DFT results

SOGGA11 gives Fe4NiGa2 (space group C2/m, No. 12) a computed bandgap energy of 0.00 eV.

PET-OMAD-S (machine-learned potential) gives Ta4Mo3Ir (space group Pmmm, No. 47) an arithmetic mean of the Voigt and Reuss shear moduli of 86.75 GPa, a VRH Young's modulus of 231.6 GPa, a ν_H of 0.335, a v_L (polycrystal) of 4.758 km s⁻¹, a transverse elastic wave velocity in the polycrystal of 2.370 km s⁻¹ and a Debye temperature from elastic constants of 313.0 K.